First-principles data

Compound; System; Theory; Remark; CTL (0/-1) referenced to the valence band edge, -2% in-plane biaxial strain on (001) [eV]
monoclinic hafnium dioxide; La_{Hf}-W_{Hf} pair, energetically preferred configuration in each charge state; HSE06; "the supercell may bias an open shell's anisotropy; it may have changed its form; not checked against measurements"; 3.896